Simulation summary

With rev-vdW-DF2, we obtain for the decomposition of surface-bound RuOF4 to surface-bound RuOF3 and F on Ru(0001) with 7.9 coadsorbed NH per nm² (1.02 nm² cell) (remark: the barrier may be too high, as the path starts above the reactants' lowest state; the layer rearranges into a higher form than its reference, and a lower one may exist) a d(Ru–F) at the transition state for the bond being cleaved of 2.44 Å, a magnitude of the imaginary frequency at the transition state in the rigid-slab approximation of 61 cm⁻¹, a q_Bader(ads) at the TS of -1.85 e and a ZPE difference between transition state and initial state of -0.03 eV.